Simulation summary

Sr3LaSbTe3 (P4/mmm), (110) surface | r²SCAN+rVV10 | γ_surf: 0.71 J/m^2
Bi3 O7 Sn1(130) surface (C222_1, #20) | r²SCAN+rVV10 | γ_surf: 0.78 J/m^2
In1 O2 V1(001) surface (C2/m, #12) | r2SCAN meta-GGA | γ_surf: 0.48 J/m^2
Bi2 Fe1(110) surface (I4/mcm, #140) | r2SCAN meta-GGA | γ_surf: 0.06 J/m^2